DFT results

Formula; Space group; System; Functional; Remark; Result
alpha-quartz SiO2; P3221; Ge on Si's site next to S on O's site, charge -1, spin 1/2, about C1 symmetry, nucleus: O with 1 Si at 1.58 Å and 1 Ge at 1.82 Å, 1.82 Å from the atom with the most spin; DD-PBE0 on HSE06 geometries; a lower, rearranged state exists; "a_iso(¹⁷O) -25.6 MHz; electron–nuclear dipolar coupling constant T for ¹⁷O (A∥ = A_iso + 2T) -2.23 MHz; quadrupolar coupling constant χ of oxygen-17 -6.00 MHz; N↑ − N↓ in the atom's Voronoi cell 0.013 electrons"
amorphous indium-zinc oxide (5:1 In:Zn); -; "In atom (bonded to 5 O; 3.42 Å from the defect) at interstitial H (charge -1; as H on metal; nearest metals Zn at 1.7 Å, In at 1.9 Å, In at 2.3 Å, In at 3.1 Å and In at 3.4 Å)"; DFT (r2SCAN); "such values missed their lab check, which had only other elements; a learned potential made the glass; usually not the lowest form at this charge"; "C_Q(¹¹⁵In) 133 MHz; EFG tensor asymmetry 0.60"
wurtzite AlN; -; nearest-neighbor Mg_Al–Ti_Al pair, charge +1, spin 1/2, about Cs symmetry, nucleus: Al with 4 N at 1.89 Å, 2.87 Å from the atom with the most spin; PBEsol on HSE06 geometries; "rough, as it's sensitive to the k-mesh; the isotropic part lacks core polarization"; "a_iso(²⁷Al) 3.08 MHz; ²⁷Al dipolar hyperfine coupling b (A∥ = a_iso + 2b) 0.32 MHz"
gaseous Co(CO)2(NO)(thf); -; name: dicarbonyl(nitrosyl)(tetrahydrofuran)cobalt; r²SCAN-D4//ωB97X-D3(BJ); not checked against measurements; "IP_vert 7.43 eV; adiabatic IP 7.04 eV; AEA to a weakly bound anionic complex of fragments 1.53 eV; anion VDE (anion is a weakly bound complex of fragments) 2.66 eV"